| Crystal | Space group | Case | Theory | Remark | Result |
|---|---|---|---|---|---|
| CF2 adsorbed on amorphous SiO2 with 4.1 F per nm² | - | coverage 0.69 per nm², intact | r2SCAN+rVV10 | one small patch, and a learned potential made the glass; the surface is metastable, as it has a lower form; at best metastable, as a reacted form is lower in r2SCAN+rVV10 | shortest non-bonded adsorbate C to surface O distance 2.89 Å; maximum adsorption-induced C–F bond length change -0.004 Å |
| amorphous InGaZnO4 of low density (5.53 g/cm³) | - | O atom (of a hydroxyl; neighbours Ga at 1.87 Å (which has 4 O), In at 2.22 Å (6 O); H at 0.980 Å; 0.98 Å from the defect) at interstitial H (charge +1; as a hydroxyl; nearest metals Ga at 2.4 Å, In at 2.7 Å, Ga at 2.8 Å, Zn at 2.9 Å and Ga at 2.9 Å), 1 eV broadening, energy scale calibrated to ZnO's measured peak | r2SCAN with half a core hole | such values missed their lab check; a learned potential made the glass | onset energy of the oxygen K-edge NEXAFS spectrum at the 0.25 Mb level 534.23 eV; center of mass of the O K-edge XAS spectrum between 528 and 548 eV 540.26 eV; E_peak of the O K-edge absorption (single peak) 539.3 eV |
| monoclinic hafnium dioxide | P21/c | iridium interstitial, overall spin moment 1 μB when the defect charge is +2, 0 μB when it is +1 | DD-r2SCAN | - | (+2/+1) charge transition level above the VBM 2.85 eV; (+2/+1) charge transition level below the CBM 3.73 eV |
| the reaction RuCl4* + BH2* → RuCl3* + BH2Cl* on Ru(0001) | - | - | r2SCAN+rVV10//rev-vdW-DF2 | this method puts whole depositions too far uphill | surface reaction energy ΔE, each adsorbate in its own cell 0.56 eV |
| stepped Si(001)-(2×1) with nonrebonded SB steps, H-terminated except at the reaction site | - | reaction AsH2* + H* → AsH* + H2(g) (elimination from an adsorbed fragment; the group's H leaves with the other site's H, and its As atom bonds to that site) at two neighbouring atoms of a step's edge (Si-AsH2 and Si-H), 4.73 nm² surface cell | r2SCAN+rVV10 | not checked against measurements | ΔE‡ (from the start of the path) 1.99 eV; reverse barrier from the adsorbed products 1.09 eV |